Calculated properties

Task: estimate the PBEsol result for Pb$_2$SnZnTe$_4$ (Pm, monoclinic).
Answer: theoretical band gap 0.48 eV

Task: estimate the HSE06+D3 result for InSe (C2/m, monoclinic) (-3% uniaxial strain parallel to [001]).
Answer: theoretical smallest direct gap 2.006 eV, energy relative to the unstrained cell 0.381 meV/atom and uniaxial stress, positive in tension -0.244 GPa
Experimentally, unstrained InSe (layered) has a smallest direct gap of 1.42 eV (optical).

Task: estimate the r²SCAN+SOC result for In$_5$Cu (P-3m1, trigonal).
Answer: volume 23.6 Å³/atom

Q: What does r2SCAN give for NaBiTi2O6 (Imm2)?
A: The hole mass (harmonic mean over directions) is 1.398 m_e.